| crystal | space group | lab value | functional | result |
|---|---|---|---|---|
| LaNi$_9$Ge$_4$ | I4/mcm | - | DFT-r2SCAN | density ρ 8.68 g/cm³; formation energy ΔE$_{cp}$ relative to the most competing phases 12 meV/atom; cohesive energy of the solid 4.77 eV/atom; DOS(E$_F$) 0.83 per eV per atom |
| Sr2Pt8As | Amm2 | - | DFT-r2SCAN | density ρ 14.35 g/cm³; formation energy ΔE$_{cp}$ relative to the most competing phases -21 meV/atom; cohesive energy of the solid 5.43 eV/atom; DOS(E$_F$) 0.46 per eV per atom |
| Sr$_4$Sc$_2$O$_6$Te | I4/mmm | - | r2SCAN+rVV10 | density ρ 4.91 g/cm³; formation energy ΔE$_{cp}$ relative to the most competing phases -1 meV/atom; cohesive energy of the solid 6.01 eV/atom |
| CsIr$_2$B$_2$ | Pmna | - | r2SCAN+rVV10 | density ρ 8.01 g/cm³; formation energy ΔE$_{cp}$ relative to the most competing phases 287 meV/atom; cohesive energy of the solid 5.69 eV/atom; DOS(E$_F$) 0.19 per eV per atom |
| MgV$_3$Ru$_4$ | Im$\bar{3}$m | - | DFT-r2SCAN | density ρ 8.92 g/cm³; formation energy ΔE$_{cp}$ relative to the most competing phases 54 meV/atom; cohesive energy of the solid 5.41 eV/atom; DOS(E$_F$) 0.59 per eV per atom |
| Sr$_4$MgTe$_5$ | R$\bar{3}$m | - | r2SCAN+rVV10 | density ρ 4.85 g/cm³; formation energy ΔE$_{cp}$ relative to the most competing phases 35 meV/atom; cohesive energy of the solid 4.01 eV/atom |
| beta-Li$_3$TaO$_4$ | - | - | DFT-r2SCAN | density ρ 5.93 g/cm³; formation energy ΔE$_{cp}$ relative to the most competing phases -26 meV/atom; cohesive energy of the solid 5.72 eV/atom |
| Gd2Mo3O12 | Pba2 | Gd2Mo3O12 (phase not stated): density = 4.6 g/cm³ | DFT-r2SCAN | density ρ 4.53 g/cm³; formation energy ΔE$_{cp}$ relative to the most competing phases 9 meV/atom; cohesive energy of the solid 6.16 eV/atom |
| Mg4N2Se | Fd-3m | - | r2SCAN+rVV10 | density ρ 3.15 g/cm³; formation energy ΔE$_{cp}$ relative to the most competing phases 30 meV/atom; cohesive energy of the solid 3.87 eV/atom |
| Ca2NbO4 | Pbca | - | DFT-r2SCAN | density ρ 4.19 g/cm³; formation energy ΔE$_{cp}$ relative to the most competing phases 97 meV/atom; cohesive energy of the solid 6.20 eV/atom |
| Sr2MnGeO6 | Fm-3m | - | r2SCAN+rVV10 | density ρ 6.08 g/cm³; cohesive energy of the solid 5.45 eV/atom |
| IrPt$_3$Si$_2$ | P$\bar{6}$2m | - | DFT-r2SCAN | density ρ 15.99 g/cm³; formation energy ΔE$_{cp}$ relative to the most competing phases 218 meV/atom; cohesive energy of the solid 6.15 eV/atom; DOS(E$_F$) 0.51 per eV per atom |